Simulation summary

[hybrid DFT (HSE06)] H_i near the a-La2O3/a-SiO2 interface, 4.0 Å inside a-La2O3 from interface 1, coordinated by 1 O (q = +2) or 2 La (q = -1) (remark: one site in one model; the glass itself may hold the carrier; not converged with the cell's size; its depth differs with its charge; this method missed its lab check; includes rebonding): charge transition level above the a-La2O3 VBM for +2 → +1, at the fixed geometry of the initial charge state = 2.91 eV, ionic relaxation energy in charge state +1 after a vertical transition from charge state +2 = 2.15 eV, configuration-coordinate difference ΔQ between the +2 and +1 charge states = 17.5 amu^½ Å